- vitreous As2Se3, reaction As-Se + H2 → As-H + H-Se of one molecule with one As-Se bond, at one typical 2.42 Å bond of the attacked AsSe3 unit, leaving Se shared by 2 As with a bond angle of 91°, molecule adjacent prior to reaction: r2SCAN+rVV10 (remark: a learned potential made the glass) As···Se separation of the attacked centre and the leaving atom 2.42 Å, interatomic distance from the attacked As center to the attacking H of the reacting molecule 3.38 Å, distance between the molecule's attacking and transferred hydrogen atoms 0.75 Å, separation between the departing selenium and the hydrogen being transferred 5.69 Å